1. Pb3GeSSe2Te, sheet, +1.5% uniaxial strain along a shortest lattice vector: GLLB-SC electron band mass 0.16 m₀
2. MgAg2 (Cmcm), at 12 GPa: GGA-PBEsol maximum first-shell Mg–neighbour separation r_max 2.952 angstrom, volume change -10.04 %
3. CsScMo2O8 (P-3m1), +1% uniaxial strain along [1-100]: r²SCAN average volume per atom 19.9 Å3/atom
4. RuNi (R-3m): RPBE calculated band gap 0.00 eV
5. InNbO2Te2 (P2_1), -2% uniaxial strain along [001]: GGA-PBEsol cell length a 6.431 angstrom, b-axis length 6.112 angstrom, cell length c 6.293 angstrom, mass per unit volume 6.745 g/cm3, nearest-neighbor distance averaged over all atoms 2.268 angstrom, d_min(O–first shell) 1.826 angstrom
6. In3GaSe2S2 (P3m1), +3% biaxial strain in the (0001) plane: PBE+D3(BJ) (remark: doubtful: the gap is so narrow that the bands may be crossed or inverted) calculated smallest direct gap 0.076 eV
7. WRe2S3Se3, sheet: GGA-PBE (remark: doubtful) CBM depth below vacuum 4.21 eV
8. body-centered cubic Ni: WC+SOC net spin moment 0.53 Bohr magnetons per atom; vs measured: Ni (bcc, Im-3m): saturation moment per atom 0.52 μB (film under 3.5 nm thick on GaAs(001))
9. Mg2LiIr3In2 (P-4m2): GGA-PBE average volume per atom 16.3 Å3/atom
10. MoSSe, sheet, +1% biaxial strain in its plane: GGA-PBEsol strain energy E_s 2.627 meV/atom, mean in-plane 2D stress (positive = tensile) 1.526 N/m
11. SiO2 (Fddd): GLLB-SC hole conductivity effective mass (directional harmonic mean) 2.614 m₀
12. In (Pm-3m): revPBE density of states within about 0.2 eV of the Fermi energy 0.596 states/eV per atom
13. Ga3PAsSb (P3m1): PET-MAD-S 1.6 (machine-learned potential) C44 35.16 GPa
14. Rb2Hf2O5 (P4/mmm): GGA-PBE average volume per atom 16.8 Å3/atom
15. SnSSe (C2/m): GGA-PBE hole conductivity effective mass (directional harmonic mean) 0.749 m₀
16. Sr2TiGeO6 (Fm-3m): GW (G0W0 from PBE) calculated smallest direct gap 4.408 eV